Simulation summary

Crystal  Symmetry  Case  Theory  Quadrupole coupling constant C_Q(²⁷Al) [MHz]  Spin-up minus spin-down electron count in the atom's Voronoi cell [electrons]
theta-Al2O3  C2/m, No. 12  aluminum–oxygen divacancy, charge 0, spin 1/2, on the Al site with 4 O at a mean 1.77 Å and the O site with 3 Al at a mean 1.83 Å, about Cs symmetry, nucleus: Al with 4 O at 1.75 to 1.80 Å, 4.32 Å from the atom with the most spin, mean of 2 alike  DD-PBE0 on HSE06 geometries  5.54  0.000